Computed values

fluorinated monoclinic HfO2(001) surface with 7.6 bridging F atoms per nm², surface Hf atom (bonded to 5 O and 2 F, and to O of the adsorbate; 1.4 Å below the adsorbate-free surface's top heavy atom) beside adsorbed atomic O, adsorption density 0.95 nm⁻² by HSE06 ΔSCF on r²SCAN+rVV10 geometries (remark: its lab check passed, but had no case like this; one of several forms of this termination; the surface is metastable, as it has a lower form; less sure for a transition metal in a compound) => ΔBE(Hf 4f7/2) vs. the substrate peak 0.48 eV
(2×1)-reconstructed Ge(100) surface with each dimer atom capped by a single F, etch step (*Ge)GeF3 + HCl(g) → *GeH + GeClF3(g) (HCl breaking the last Ge-Ge back bond; once the site has reacted with 2 F2), simulation cell of 1.28 nm² by rev-vdW-DF2//r²SCAN+rVV10 (remark: not checked against measurements) => energy of adsorption before reaction (negative = favourable) -0.36 eV, reaction energy from separated reactants to separated products at the most favorable site found 0.24 eV
(001)-(2×1) surface of Ge, clean away from the reaction site, reaction I* + H* → HI(g) (recombinative desorption) at facing atoms of two dimer rows (Ge-I and Sn-H), A = 2.56 nm² per surface cell by HSE06-D3(BJ)//r²SCAN+rVV10 (remark: not checked against measurements) => reaction energy including product desorption 1.64 eV
SnSSe(S-Sn-Se)/SnS2, halfway between AbC AbC and AbC BcA, SnSSe on top and its atoms listed from the bottom, stacking sequence read from the bottom up, capital letters denote anions, lattice-matched by strain by optB86b-vdW (remark: not checked against measurements; sensitive to the choice of valence shells) => stacking energy relative to AbC AbC 28.00 meV per unit cell, vertical distance between the nearest atomic planes of adjacent layers 3.088 angstrom
monoclinic ZrO2 (space group P21/c), Nb on Zr's site next to Sc on Zr's site, in its lowest form at each charge by HSE06 (remark: the pair may not be bound; the supercell may bias an open shell's anisotropy; its two charges lie on unlike sites or axes; not checked against measurements) => (-1/-2) charge transition level above the VBM at -1.5% hydrostatic volume change 4.754 eV, (-1/-2) charge transition level above the VBM at +1.5% hydrostatic volume change 4.627 eV, Fermi level above E_V at which the stable charge state changes between -1 and -2, with -2% biaxial strain in the (001) plane 4.914 eV, Fermi level above E_V at which the stable charge state changes between -1 and -2, with +2% biaxial strain in the (001) plane 4.496 eV, (-1/-2) charge transition level above the VBM at -1% strain under uniaxial stress along [100] 4.743 eV, (-1/-2) charge transition level above the VBM at +1% strain under uniaxial stress along [100] 4.622 eV
amorphous hydrogenated silicon-rich nitride (SiN:H) with 13 atomic percent hydrogen (simulation cell Si52N56H16), reaction Si-N + HCl → Si-Cl + H-N of one molecule with one Si-N bond, in the pre-reaction complex at one representative 1.71 Å Si–N bond, attacked Si coordinated by 4 N, leaving N by 3 Si at 105° and 117° to that bond by r²SCAN+rVV10 (remark: the glass is a bond-switching model) => Bader atomic charge Q of the attacked silicon centre 3.08 e, AIM charge on the departing nitrogen atom -2.31 e, net atomic charge of the molecule's Cl from Bader analysis -0.42 e, AIM charge on the hydrogen atom being transferred 0.36 e
Al3 Hf1 (space group I4/mmm, #139), one excess Cl atom, on the Al sublattice, displacing the host Al, D0_22 type by r2SCAN => ΔV_rel, 256-site supercell 18.8 Å³, nearest defect atom–Hf distance 2.63 angstrom
amorphous GeO2, one triplet O2 molecule by r²SCAN on r²SCAN+rVV10 geometries (remark: not checked against measurements; a learned potential made the glass; the search can miss sites where the gas takes an electron or reacts) => insertion energy at the most favorable site (from the gas phase, negative when bound, median across 5 cells) -0.08 eV
(111) surface of iridium with 25% of its fcc hollows occupied by oxygen in a 2×2 superstructure, surface Ir atom (bonded to 9 Ir, and to C of the adsorbate; 1.1 Å below the adsorbate-free surface's top heavy atom) beside intact adsorbed dicobalt hexacarbonyl tert-butylacetylene, adsorption density 0.98 nm⁻² by RPBE ΔSCF on r²SCAN+rVV10 geometries (remark: its lab check passed, but had no case like this; at best metastable, as a reacted form is lower) => Ir 4f7/2 binding energy (referenced to the Fermi level, calibrated to one measured line) 60.56 eV, ΔBE(Ir 4f7/2) vs. the substrate peak -0.24 eV
clean Rh(111) surface after uptake of 16.1 F atoms/nm², surface area of 0.75 nm² per cell by r²SCAN+rVV10 (remark: a rebuilt layer, which a real surface needn't reach; r2SCAN+rVV10's magnetism here may be an artefact) => mean Bader charge before modification of surface Rh bonded to 1 F of the added atoms -0.05 e, average Bader charge on surface Rh atoms with 1 added F, after surface modification 0.31 e, mean Rh–Rh back-bond length before modification, for back bonds that stay intact, surface Rh bonded to 1 of the added F 2.667 angstrom, mean bond distance from surface Rh carrying 1 added F to its back-bonded Rh neighbors, intact bonds, after modification 2.657 angstrom
gas-phase protolysis of the aluminum complex Al(CH3CH(CH3)O)(CH3)2 by CH3SH to give Al(CH3S)(CH3)2 + CH3CH(CH3)OH by PBE0-D3(BJ)//ωB97X-D3(BJ) => H(products) − H(reactants) at 298 K 25.4 kJ/mol
shorted capacitor of polar (Pca21) Hf0.5Zr0.5O2 (001) on Ti-ended TiN(111) and under Ir(111), 8 cation planes thick, ordered alloy, rock-salt TiN and fcc Ir strained to fit the film, abrupt single-domain model, polarization counted from cubic fluorite, polarized toward the top interface by PBEsol on r²SCAN+rVV10 geometries (remark: the same calculation in HSE06 missed its lab check; the top electrode is strained by up to 6.9%) => n-type SBH (polarization away from the interface) 0.96 eV, φ_Bn at the interface where P points from the film into the electrode 2.60 eV, E_F − E_V at the interface that the polarisation points away from 3.13 eV, φ_Bp at the interface where P points from the film into the electrode 1.49 eV
wz-AlN:Be,Hf with 8.33% Be and 8.33% Hf as percentages of all cation sites, zero external stress, single Al40Be4Hf4N48 SQS cell, concerted ferroelectric switching via layered hexagonal geometry by HSE06 on r²SCAN+rVV10 geometries (remark: not checked against measurements) => polarization switching barrier 172.4 meV per formula unit
Hf2Si2O5N2 glass, one H2 molecule, at one cell's bottleneck, in a ring of 3 Hf, 2 Si, 2 N and 3 O atoms, centred 1.61 Å from the nearest atom of the undisturbed glass, closest contact H to O 1.75 Å by r²SCAN+rVV10 (remark: a learned potential made the glass) => site-to-site jump distance across the barrier 3.9 angstrom, net displacement of the most displaced host atom in the barrier-crossing event 0.2 angstrom, diffusion barrier of that individual hop from its less stable site, with coarser settings 1.01 eV, E_m of that single hop from its lower-energy site (coarser settings) 1.13 eV
substitutional Cl on the O site in amorphous In-Zn-O (In:Zn = 2:1) by HISS (remark: a learned potential made the glass; not checked against measurements) => σ(ΔE_rxn) over sites for filling V_O from ½Cl2 (q = +2 → +1, E_F = E_C) 1.18 eV
diffusion of the interstitial O along the metastable form of the Σ5 (310)[001] symmetric tilt grain boundary in θ-CuAl2 by r2SCAN (remark: not checked against measurements; metastable, as the host can rebuild around the defect) => defect segregation energy, E_seg, from the CuAl2 bulk to the boundary (negative for attraction) -0.32 eV
ScBr3_ad on the Al3Sc(111) facet terminated by both Al and Sc and already bearing C2H5 at a surface density of 5.2 nm⁻², in-plane cell area 1.16 nm² by rev-vdW-DF2 (remark: this method missed its lab check on clean surfaces; it binds differently on the clean surface) => adsorption energy relative to that on the clean surface (positive = destabilized) 1.86 eV
Si2 Ti1 (space group Fddd, #70), one excess P atom, on the Si sublattice, displacing the host Si, axes ordered a < b < c by RPBE + defect scattering theory (remark: not checked against measurements; a host atom left its site as it relaxed; probably only metastable against splitting into two defects) => Tr(Δρ_0)/(3c) (c → 0) 11.0 μΩ cm per at.%
an O vacancy with added N near the interface of amorphous HfO2 on amorphous InGaZn4O7, 1.8 Å into the amorphous InGaZn4O7 from interface 1 by r2SCAN (remark: one site in one model; a lower structure may be missing; the defect moves or rebonds away from this site; includes a wider rearrangement of the stack; not checked against measurements) => nitrogen binding energy (positive when bound, relative to the free atom) for E_F at the top of the valence band of amorphous InGaZn4O7 4.55 eV, binding energy of N relative to a free N atom (positive if bound), Fermi level at midgap of amorphous InGaZn4O7 2.86 eV
Ru (space group P63/mmc, #194), adsorbed I* on the (0001) facet, I adsorbed in an hcp hollow at the close-packed B-type step ({111}-like microfacet) and coordinated to 1 edge and 2 terrace Ru, one adsorbate per 8.1 Å of step, unreconstructed stepped (01-19) surface, alternating A- and B-type steps, average terrace width 10.5 Å by PBEsol (remark: not checked against measurements; on a coarse k-mesh; may be a saddle) => relative energy ΔE with respect to the preferred site at the step 0.27 eV
reaction Co(iPr-amd)2(g) + CH3CH(CH3)OH(g) → Co(s) + 2 HiPr-amd(g) + CH3C(CH3)O(g), HiPr-amd: N,N'-diisopropylacetamidine, iPr-amd: N,N'-diisopropylacetamidinate by ωB97M-V with measured sublimation enthalpies (remark: this method missed its lab check) => 298 K reaction enthalpy -0.64 eV
O interstitial near the amorphous HfO2/amorphous InGa3Zn2O8 interface, site 0.1 Å deep on the a-HfO2 side of interface 2, coordination 1 Hf + 2 O for q = +2, 2 Hf + 1 In for q = -2 by TASK (remark: one site in one model; the glass itself may hold the carrier; not converged with the cell's size; the same calculation in HSE06 missed its lab check) => 0/-2 trap level above the valence band edge of amorphous InGa3Zn2O8 0.87 eV
amorphous In-Ga oxide (In:Ga = 1:2), In atom (bonded to 5 O at 2.10 to 2.17 Å), defect-free, quenched sample 5 by r²SCAN with semicore states (remark: such values missed their lab check, which had only other elements; a learned potential made the glass) => C_Q(¹¹⁵In) 214 MHz
Ta_i in amorphous W36Si14N50, starting positions at the largest voids, after relaxation, mean over sites by r2SCAN (remark: this method missed its lab check; a learned potential made the glass; other atoms move most in some hops; the glass settled further at some sites; single hops understate the barrier to diffusion) => minimum migration energy for one hop 1.86 eV, E_sol(TS) of the lowest-barrier hop, ref. bulk Ta 0.37 eV
A-La2O3, pair made of an yttrium atom occupying a lanthanum lattice site and a native oxygen interstitial, defect charge -2, O site with CN = 4, host d(O–La) = 2.37–2.45 Å by r2SCAN => average partial charge from Bader analysis of 2 oxygen atoms 4.4 Å away from the defect center -1.40 e, QTAIM charge of a single O atom 5.0 Å away from the defect centre -1.40 e, QTAIM charge of a single O atom 5.1 Å away from the defect centre -1.41 e, QTAIM charge of a single La atom 5.5 Å away from the defect centre 2.08 e, QTAIM charge of a single La atom 5.6 Å away from the defect centre 2.08 e, QTAIM charge of a single La atom 6.1 Å away from the defect centre 2.07 e
amorphous ternary oxide containing indium and zinc in a mole ratio of 5 to 1, In atom (with a share of the trapped electrons; neighbours O at 2.09, 2.11 and 2.15 Å; nearest metal In at 2.78 Å; 4.36 Å from the defect) at interstitial H (charge -1; as a hydroxyl; nearest metals Zn at 2.2 Å, In at 2.3 Å, In at 2.6 Å, In at 2.8 Å and In at 3.4 Å) by r2SCAN (remark: such values missed their lab check, which had only other elements; a learned potential made the glass; it may ionize in a larger cell; metals trap two of the electrons, and in HSE06 such forms are almost never as stable as charge +1; the sign means little, as η is near 1) => C_Q(¹¹⁵In) 199 MHz, quadrupole asymmetry parameter η 0.81
(2×1)-reconstructed Si(100) surface with each dimer atom capped by a single H, etch step (*Si)2(*SiH)SiH + I(g) → (*Si)2(*SiH)Si• + HI(g) (I• taking H), simulation cell of 1.18 nm² by HSE06-D3(BJ)//r²SCAN+rVV10 (remark: this method missed its lab check on barriers; a lower path may exist; its electronic state is in doubt; semilocal DFT tends to lower or remove radicals' barriers; the gas has taken charge in one state, which semilocal DFT tends to put too low; the products lie above the transition state; the saddle covers only part of the step) => energy barrier from the adsorbed reactants to the transition state -0.04 eV, overall E_a (max. rise from any state to a later one, incl. desorption) 0.60 eV
NH2/OH/NH-terminated a-Si2N2O (1.7, 3.4 and 3.4 groups/nm², respectively), etch step (*O)SiF3 + HCl(g) → *OH + SiClF3(g) (HCl breaking the last Si-O back bond; once the site has reacted with 2 HF; the site also has a dative bond to *NH2), Si with initial-state bonds to F at 1.64, 1.64 and 1.67 Å, to N at 1.75 Å and to O at 1.77 Å, 1.77 Å bond cleaving, in a 1.18 nm² cell by HSE06-D3(BJ)//r²SCAN+rVV10 (remark: r2SCAN+rVV10 missed its lab check on barriers; a higher saddle may lie on the way; a proton is already shared or passed in the adsorbed state; its edge-sharing tetrahedra may be unusually reactive; one patch of a glass that a learned potential made; one site of one small amorphous model; other bonds change too; the reference surface relaxed to a lower form; the surface is metastable, as it has a lower form) => energy barrier from the adsorbed reactants to the transition state 2.99 eV
α-cristobalite SiO2(101) slab with 4.9 single Si–OH groups per square nanometer of surface, reaction O-Si(NMe2)3* + NH3 → O-Si(NH2)(NMe2)2* + HNMe2 (co-reactant's ligand exchange; following O-H* + Si(NMe2)4 → O-Si(NMe2)3* + HNMe2; the grafted Si is bonded to one O of the surface), in-plane supercell area of 1.63 nm² by HSE06-D3(BJ)//r²SCAN+rVV10 with a ωB97M-V cluster correction (remark: not checked against measurements) => pre-reaction adsorption energy (negative = energetically favorable) -0.60 eV, overall reaction energy ΔE (isolated reactants → isolated products) -0.01 eV, relative energy of the adsorbed product state before desorption (separated reactants = 0) -0.54 eV, gaseous product desorption energy 0.53 eV
polar orthorhombic (Pca21) HfO2 with Ca on 3.12% of the cation sites and W on 3.12% of the cation sites, stress-free, one quasi-random Hf30CaWO64 cell, uniform polarization reversal through the tetragonal structure by HSE06 on r²SCAN+rVV10 geometries (remark: not checked against measurements; probably an upper bound) => polarization switching barrier 59.9 meV per formula unit
aqueous equilibrium [Ce(H2O)9]⁴⁺ + C10H12N2O8⁴⁻ ⇌ [Ce(C10H12N2O8)(H2O)2] + 7 H2O, ligand, in any protonation state: ethylenediaminetetraacetate by LC-ωPBE-D3(BJ)/SMD//B3LYP-D4 with no outer waters (remark: the same calculation in ωB97M-V/SMD missed its lab check; the method's mean absolute error on like measurements is 10.4 log units) => log10 of the stability constant at 25 °C 78.7
rhombohedral LaAlO3 (space group R-3c, #167), pair made of a hafnium atom occupying an aluminum lattice site and a strontium atom occupying a lanthanum lattice site, energetically preferred configuration in each charge state by DD-r²SCAN (remark: rough, as the host's stress is far from linear; the supercell may bias an open shell's anisotropy; not checked against measurements) => lowest of the three principal elastic dipole components, charge +2, Fermi level pinned to the VBM (positive = lattice dilation) 17.6 eV, intermediate principal value of the elastic dipole tensor (positive = expansive) for charge state +2, Fermi level at the VBM 23.6 eV, highest elastic dipole principal value for the defect with charge +2, Fermi level at the top of the valence band (expansion positive) 28.9 eV